Simulation summary

Cr1 O3 V1 (#73) by r2SCAN+U → atomic volume 10.2 A^3/atom
As4 Co1 Cu1 Fe4 (#82) by r2SCAN → atomic volume 14.9 A^3/atom
Nb1 O4 Tl1 (#13) by r2SCAN → atomic volume 12.8 A^3/atom
Ge2 Li4 S4 Te3 Zn1 (#9) by r2SCAN+rVV10 → atomic volume 23.6 A^3/atom
Au4 Ba1 Rb2 (#71) by r2SCAN → atomic volume 32.6 A^3/atom
Hf1 Nb2 Te9 (#11) by r2SCAN+rVV10 → atomic volume 28.0 A^3/atom
Ga1 Pt1 Sc1 (#62) by r2SCAN → atomic volume 17.2 A^3/atom
Ba3 O16 Ru4 (#81) by r2SCAN → atomic volume 17.4 A^3/atom
Ca3 F3 N1 (#221) by r2SCAN → atomic volume 15.6 A^3/atom
Bi2 Sr1 Th1 (#166) by r2SCAN+rVV10 → atomic volume 36.5 A^3/atom
Ba1 N9 W6 (#189) by r2SCAN → atomic volume 12.9 A^3/atom
O37 Zr36 (#38) by r2SCAN → atomic volume 12.8 A^3/atom
As1 B5 P4 (#20) by r2SCAN+rVV10 → atomic volume 12.0 A^3/atom
Mg5Mo6O15 (I-4m2) by r2SCAN → atomic volume 10.8 A^3/atom
HfOSe (P213) by r2SCAN → atomic volume 16.3 A^3/atom
B8 Bi1 Cd2 Zr5 (#156) by r2SCAN → atomic volume 13.8 A^3/atom